Calculated properties

Cs2LiCu5Se6 [Pmn21] was studied in DFT-r2SCAN, where its photon-energy span of the optically clear window above the lowest-lying plasmon mode equals 0.00 eV, its width of the photon-energy range with indefinite permittivity equals 0.00 eV, its chroma C* equals 27, its perceptual lightness L* equals 34, its a* value equals 26 and its color coordinate b* equals -8.
Within DFT-r2SCAN, Na4Li2GeSbS2 [P42/mcm] is found to have a photon-energy span of the optically clear window above the lowest-lying plasmon mode of 0.00 eV, a width of the photon-energy range with indefinite permittivity of 0.89 eV, a chroma C* of 7, a perceptual lightness L* of 74, an a* value of -1 and a color coordinate b* of 7.
Within DFT-r2SCAN, Hf7Ge2N10 [P-3m1] is found to have a photon-energy span of the optically clear window above the lowest-lying plasmon mode of 0.27 eV, a width of the photon-energy range with indefinite permittivity of 0.42 eV, a chroma C* of 45, a perceptual lightness L* of 93, an a* value of -5 and a color coordinate b* of 45.
K3Ba2N [P-3m1] was studied in DFT-r2SCAN, where its photon-energy span of the optically clear window above the lowest-lying plasmon mode equals 0.00 eV, its width of the photon-energy range with indefinite permittivity equals 0.02 eV, its chroma C* equals 20, its perceptual lightness L* equals 47, its a* value equals 19 and its color coordinate b* equals -6.
K2Ta2O5 [P42/mmc] was studied in DFT-r2SCAN, where its photon-energy span of the optically clear window above the lowest-lying plasmon mode equals 1.97 eV, its width of the photon-energy range with indefinite permittivity equals 1.05 eV, its chroma C* equals 58, its perceptual lightness L* equals 53, its a* value equals 37 and its color coordinate b* equals 45.
Ag5Br2Cl4 [R-3m] was studied in DFT-r2SCAN, where its photon-energy span of the optically clear window above the lowest-lying plasmon mode equals 2.74 eV, its width of the photon-energy range with indefinite permittivity equals 0.11 eV, its chroma C* equals 6, its perceptual lightness L* equals 36, its a* value equals -2 and its color coordinate b* equals -5.
Within DFT-r2SCAN, Sc4SbSeBr4 [P2/c] is found to have a photon-energy span of the optically clear window above the lowest-lying plasmon mode of 0.00 eV, a width of the photon-energy range with indefinite permittivity of 0.71 eV, a chroma C* of 7, a perceptual lightness L* of 42, an a* value of 4 and a color coordinate b* of -5.
Within DFT-r2SCAN, Ti7Si4N13 [R-3m] is found to have a photon-energy span of the optically clear window above the lowest-lying plasmon mode of 0.00 eV, a width of the photon-energy range with indefinite permittivity of 0.58 eV, a chroma C* of 31, a perceptual lightness L* of 40, an a* value of 25 and a color coordinate b* of -17.
CaLu4Hf3N8 [R-3m] was studied in DFT-r2SCAN, where its photon-energy span of the optically clear window above the lowest-lying plasmon mode equals 0.66 eV, its width of the photon-energy range with indefinite permittivity equals 0.00 eV, its chroma C* equals 28, its perceptual lightness L* equals 35, its a* value equals -3 and its color coordinate b* equals -28.
YAl2C2 [P-3m1] was studied in DFT-r2SCAN, where its photon-energy span of the optically clear window above the lowest-lying plasmon mode equals 0.00 eV, its width of the photon-energy range with indefinite permittivity equals 1.46 eV, its chroma C* equals 14, its perceptual lightness L* equals 54, its a* value equals 14 and its color coordinate b* equals 2.
Within r2SCAN+rVV10, La2TeBr2 [R-3m] is found to have a photon-energy span of the optically clear window above the lowest-lying plasmon mode of 0.00 eV, a width of the photon-energy range with indefinite permittivity of 0.88 eV, a chroma C* of 30, a perceptual lightness L* of 62, an a* value of -6 and a color coordinate b* of 29.
Within DFT-r2SCAN, Sc7Ti2TaN10 [P63/mmc] is found to have a photon-energy span of the optically clear window above the lowest-lying plasmon mode of 0.00 eV, a width of the photon-energy range with indefinite permittivity of 0.53 eV, a chroma C* of 5, a perceptual lightness L* of 60, an a* value of -2 and a color coordinate b* of -4.